First-principles data

Q: What does r2SCAN+rVV10 give for Hf<sub>2</sub>ZrS<sub>6</sub> (C2/m)?
A: The stiffness coefficient c<sub>11</sub> is 45.6 GPa, the stiffness coefficient c<sub>12</sub> is 18.9 GPa, the stiffness coefficient c<sub>13</sub> is 43.9 GPa, the stiffness coefficient c<sub>22</sub> is 145 GPa, the stiffness coefficient c<sub>23</sub> is 19.0 GPa and the stiffness coefficient c<sub>33</sub> is 62.8 GPa.